Calculated properties

CCSD(T)//ωB97X-D3(BJ) predicts that the gas-phase dissociative electron attachment e⁻ + HfCl2(OiPr) → HfCl2⁻ + OiPr (remark: not checked against measurements) has a thermochemical threshold energy at 0 K of 4.04 eV.
LAK with a full core hole on r²SCAN geometries gives an O atom (neighbours Ga at 1.86 Å (which has 4 O), Ga at 1.94 Å (5 O), Zn at 2.05 Å (5 O), In at 2.36 Å (6 O); 2.26 Å from the defect) at an O vacancy (charge +2; the missing O was bonded to 1 In, 2 Ga and 1 Zn; nearest metals In at 2.3 Å, Ga at 2.3 Å, Ga at 2.4 Å, Zn at 2.9 Å and Ga at 3.0 Å) in amorphous phase of In-Ga-Zn-O with 3:2:1 cation stoichiometry (remark: such values missed their lab check; a learned potential made the glass) a shift of the onset of the O K-edge absorption (relative to the same atom without the defect) of -0.38 eV and a shift of the centroid of the O K-edge absorption (relative to the same atom without the defect) of -0.05 eV.
r²SCAN+rVV10 predicts that a bilayer of MoSiGeN4 (N-Ge-N-Mo-N-Si-N from the bottom) on MoSi2N4 in AbBcBbA CaAbAaC stacking (registry given bottom first, anions in caps, strained to a shared lattice constant a) (remark: not checked against measurements) has an energy relative to AbBcBbA BcCaCcB stacking of 4.10 meV per unit cell, an interlayer spacing between the facing atomic planes of 2.939 Å, an electrostatic potential step (vacuum above minus below) of 485.9 mV, an interlayer shear mode of rigid layers of 17.5 cm-1, an interlayer breathing mode of rigid layers of 32.8 cm-1 and an electron transfer from the lower layer to the upper of 1.83 ×10¹² cm⁻².
PBEsol ΔSCF on r²SCAN+rVV10 geometries predicts that an N atom (in H3N2; bonded to 2 H and N, and to Ti of the surface) of the adsorbed product of the step N2H4 → NHNH2* + H* (N2H4 dissociates at a bond to H) on clean rutile-TiO<sub>2</sub>(110) slab (at a coverage of 0.87/nm²) (remark: the product may have lower forms) has a core-level N 1s binding energy (from the vacuum level of the adsorbate-free surface, calibrated to one measured line) of 406.38 eV.
RPBE on rescaled rev-vdW-DF2 geometries gives subsurface interstitial F under the Sc-terminated ScSi(010) surface (axes c < a < b, the most weakly bound atom of an adsorbed layer of 5.2 F atoms/nm² (3 per cell), with the others left on the surface, most stable site up to 2.15 Å deep) (remark: the same calculation in rev-vdW-DF2 missed its lab check on pure metals) an energy relative to F on the surface of 3.08 eV.
r²SCAN predicts that an In atom (neighbours O at 2.06, 2.07, 2.10, 2.15 and 2.34 Å; nearest metal Ga at 2.97 Å; 4.13 Å from the defect) at an O vacancy with one H 3.1 Å away (charge 0; as H on metal; the missing O was bonded to 1 In, 1 Ga and 2 Zn; the metals nearest to the vacant site are Zn at 1.9 Å, In at 2.2 Å, In at 2.4 Å, Ga at 2.7 Å and Ga at 3.4 Å) in amorphous phase of In-Ga-Zn-O with 4:2:3 cation stoichiometry (remark: a learned potential made the glass; it may ionize in a larger cell; this form is never the stable one in HSE06) has a net s spin on the atom (in its PAW sphere) of 0.004 electrons, a net p spin on the atom (in its PAW sphere) of 0.002 electrons and a net d spin on the atom (in its PAW sphere) of 0.001 electrons.
binary-encounter-Bethe (BEB) theory on G0W0 levels//ωB97X-D3(BJ) gives gaseous CH3CHF2 (name: 1,1-difluoroethane) (remark: not checked against measurements) a total electron-impact ionization cross section at 15 eV of 0.128 Å², a total electron-impact ionization cross section at 20 eV of 1.23 Å², a total electron-impact ionization cross section at 30 eV of 3.54 Å², a total electron-impact ionization cross section at 50 eV of 5.97 Å², a total electron-impact ionization cross section at 70 eV of 6.88 Å² and a total electron-impact ionization cross section at 100 eV of 7.18 Å².
r²SCAN + T-matrix and Boltzmann transport gives a gallium-for-silicon substitution in β-silicon nitride (neutral defect, S = 1/2, concentration 1 × 10²⁰ cm⁻³, directionally averaged) (remark: this method missed its lab check; leaves out scattering by the defect's spin or reorientation; may not be converged in the phonon mesh; this method makes the pure crystal's conductivity far too high; sensitive to a small gap between the defect's levels) a lattice thermal conductivity at 300 K (free paths limited by boundaries to 20 nm) of 16.6 W/(m K), a lattice thermal conductivity at 300 K (free paths limited by boundaries to 100 nm) of 29.8 W/(m K) and a lattice thermal conductivity at 300 K (free paths limited by boundaries to 1000 nm) of 49.7 W/(m K).
optB88-vdW//rev-vdW-DF2 predicts that the reaction CH3CH2OH* → CH3CHOH* + H* on Ru(0001) precovered with 2.9 PF3 per nm² (1.02 nm² cell) (remark: the same calculation in rev-vdW-DF2 missed its lab check on clean surfaces' barriers) has an activation barrier from the adsorbed reactant of 0.82 eV, a reverse activation barrier from the separately adsorbed products of 0.76 eV and an energy of the transition state less that on the clean surface, both relative to the gas of -0.18 eV.
HISS gives a missing sulfur atom with 2 added fluorine atoms near the monolayer-WS<sub>2</sub>/amorphous-HfO<sub>2</sub> interface (1L-WS<sub>2</sub> side of interface 1, defect-interface separation 1.5 Å) (remark: one site in one model; includes a wider rearrangement of the stack; the same calculation in HSE06 missed its lab check) a transition level above valence band of monolayer WS2 (0/-1) of 1.35 eV and a transition level above valence band of monolayer WS2 (-1/-2) of 2.11 eV.
HSE06 on r²SCAN geometries gives an O atom (neighbours Zn at 2.02 Å (which has 4 O), In at 2.05 Å (4 O), In at 2.07 Å (4 O); 2.67 Å from the defect) at an O vacancy (charge +1; the missing O was bonded to 2 In and 2 Zn; nearest metals Zn at 2.1 Å, In at 2.1 Å, Zn at 2.2 Å, In at 2.3 Å and Ga at 3.7 Å) in amorphous phase of In-Ga-Zn-O with 5:1:6 cation stoichiometry (remark: not checked against measurements; a learned potential made the glass; the structure isn't a minimum in HSE06; it may ionize in a larger cell; this form is never the stable one in HSE06) an isotropic ¹⁷O hyperfine coupling of -100 MHz, a principal ¹⁷O hyperfine value (smallest in size) of -79.0 MHz, a principal ¹⁷O hyperfine value (middle in size) of -80.0 MHz and a principal ¹⁷O hyperfine value (largest in size) of -142 MHz.
r²SCAN on HSE06 geometries gives Ba on Hf's site next to S on O's site in monoclinic HfO2 in P21/c (charge +1, spin 1/2, on the O site with 3 Hf at a mean 2.08 Å, about C1 symmetry, nucleus: O with 1 S at 1.66 Å, 2 Hf at 2.19 to 2.27 Å and 1 Ba at 2.59 Å, 1.66 Å from the atom with the most spin) (remark: this charge is never the stable one; in a test radical the isotropic part was over 25% off the all-electron value) an isotropic ¹⁷O hyperfine coupling a of -29.5 MHz and an axial ¹⁷O hyperfine coupling b (A∥ = a + 2b) of -21.2 MHz.
LAK on r²SCAN geometries predicts that an O atom (bonded to 1 In and 2 Ga; 3.42 Å from the defect) at an O vacancy with one H 3.0 Å away (charge -1; as H on metal; the missing O was bonded to 3 Ga; the metals nearest to the vacant site are Ga at 1.4 Å, Ga at 1.7 Å, Ga at 2.2 Å, Ga at 3.5 Å and Ga at 3.5 Å) in amorphous In-Ga mixed oxide with a molar In-to-Ga ratio of 1:5 (remark: such values missed their lab check; a learned potential made the glass; metals trap two of the electrons, and in HSE06 such forms are almost never as stable as charge +1; includes a lasting rearrangement of the glass) has a quadrupole coupling C_Q of ¹⁷O of 4.22 MHz.
r²SCAN predicts that an O atom (of a hydroxyl; neighbours In at 2.08 Å (which has 5 O), In at 2.32 Å (6 O), In at 2.39 Å (6 O); H at 1.013 Å; 1.01 Å from the defect) at interstitial H (charge +1; as a hydroxyl; nearest metals Zn at 2.5 Å, In at 2.6 Å, In at 2.6 Å, In at 2.7 Å and In at 3.1 Å) in amorphous In-Zn mixed oxide with a molar In-to-Zn ratio of 1:1 (remark: not checked against measurements; a learned potential made the glass; includes a lasting rearrangement of the glass; without the cell's charged background, about 0.2 eV higher per unit of positive charge; with the core hole its sign may differ) has an initial-state O 1s binding-energy shift (relative to its element's mean in the defect-free film) of 0.76 eV and an initial-state O 1s binding-energy shift (relative to the same atom without the defect) of 0.77 eV.
RPBE gives off-center Cl on Pt's site in PtSi in Pnma (remark: not checked against measurements; the crystal distorts easily, so it may depend on the cell) a formation energy relative to that of Cl's most stable site (extreme Pt-rich limit, where a native defect costs no energy) of 0.89 eV and a formation energy relative to that of Cl's most stable site (chemical potentials midway between their two extremes) of 0.31 eV.
r²SCAN+rVV10 gives a short-circuited capacitor of tetragonal P4mm KNbO<sub>3</sub>(001) with Ru-terminated RuAl(001) electrodes (16-cation-plane film, NbO<sub>2</sub>-terminated at the bottom and KO-terminated at the top, RuAl (CsCl type) strained to the film in-plane lattice, sharp interfaces, single domain, polarization down, away from the top electrode) (remark: not checked against measurements; the electrode is strained by up to 5.8%) an out-of-plane strain in the film's middle (relative to the bulk at the same in-plane lattice) of -0.5 %.
r²SCAN on r²SCAN+rVV10 geometries predicts that an O atom (in C4H10AlO; bonded to C and Al, and to Pt of the surface) of the adsorbed product of the step AlMe2(OiPr) → AlMe(OiPr)* + Me* on bare Pt(111) (coverage 0.94 per nm²) (remark: the program warned about the relaxation's electronic state; the product may have lower forms) has a Bader charge of O (ground state) of -1.25 e, a Bader charge of O (with the core hole, counting its charge) of -0.79 e and an adsorbate's gain of Bader electrons with the core hole (which overstates the charge transfer) of 0.51.
HISS gives a defect pair of a hydrogen interstitial and a gallium-for-aluminum substitution in α-alumina in R-3c, #167 (overall spin moment 0 μB when the defect charge is -1, 1 μB when it is -2) (remark: from an extrapolated curve; such barriers missed their lab check, and real ones can be far lower) a Marcus capture barrier (electron capture at charge -1) of 0.13 eV.
LAK on r²SCAN geometries gives an O atom (bonded to 1 In and 3 Zn at 1.94 to 2.10 Å) in amorphous In-Zn oxide (In:Zn = 1:2) (defect-free, quenched sample 6) (remark: such values missed their lab check; a learned potential made the glass) a quadrupole coupling C_Q of ¹⁷O of -1.55 MHz.
transition-state theory on r²SCAN+rVV10 gives one CO2 molecule in GeS<sub>2</sub> in the amorphous state (bottleneck of one cell, d(center–nearest atom) = 2.67 Å in the unperturbed host, guest–host d<sub>min</sub> = 2.88 Å for C···S) (remark: not checked against measurements; a learned potential made the glass; uncertain by an order of magnitude or more; a real film may be far more permeable) a log10 of the permeability in mol/(m s Pa) (that cell's, dilute gas, 200 °C) of -18.9 and a log10 of the permeability in mol/(m s Pa) (that cell's, dilute gas, 400 °C) of -17.8.
r²SCAN predicts that VN (vanadium nitride) in Fm-3m, #225 (under (111)[11-2] shear, all other stress components relaxed) (remark: not checked against measurements; in r2SCAN the structure is unstable, or nearly so, even before it's strained; another distortion may set in much earlier; earlier instabilities weren't tested) has an engineering shear strain at the peak stress of 49 %.
r²SCAN+rVV10 predicts that C-doped antipolar Pbca HfO<sub>2</sub> (1.56% of anion sites) with charge-compensating vacancies on 1.56% of the O sites (no applied stress or strain, modeled with a Hf<sub>32</sub>CO<sub>62</sub> cell) has a volume per cation site of 33.07 Å³.
ωB97M-V/C-PCM//B3LYP-D4 gives HF attack with H<sub>3</sub>O⁺ on the Ge-Ge bond of GeH(OH)<sub>2</sub>-GeH<sub>3</sub> in aqueous solution (germanium cluster model) (3 extra explicit H2O, [preassociated etchant] = 1 M, associative mechanism) (remark: this method missed its lab check; the change with temperature is unreliable; ωB97M-V's barriers for Ge and SiGe are far above those from measured etch rates) a log10 of the Eyring rate per bond in s⁻¹ (80 °C, 1 mol/L of preassociated etchant) of -14.9.
LAK ΔSCF on r²SCAN geometries gives the nearest metal to an H on metal at an O vacancy holding one H (charge +1) in amorphous Ga-Zn mixed oxide with a molar Ga-to-Zn ratio of 2:1 (remark: not checked against measurements; a learned potential made the glass; without the cell's charged background, about 0.2 eV higher per unit of positive charge; some sites include a lasting rearrangement of the glass) a core-level Ga 2p binding-energy shift (relative to its element's mean in the defect-free film, mean over 23 sites where that is Ga) of 0.07 eV, a core-level Ga 2p binding-energy shift (relative to its element's mean in the defect-free film, lowest of 23 sites where that is Ga) of -0.97 eV, a core-level Ga 2p binding-energy shift (relative to its element's mean in the defect-free film, highest of 23 sites where that is Ga) of 0.66 eV, a core-level Ga 2p binding-energy shift (relative to its element's mean in the defect-free film, mean over the 18 sites where it's bonded to 3 O and 1 H) of 0.14 eV and a core-level Ga 2p binding-energy shift (relative to its element's mean in the defect-free film, mean over the 5 sites where it's bonded to 4 O and 1 H) of -0.17 eV.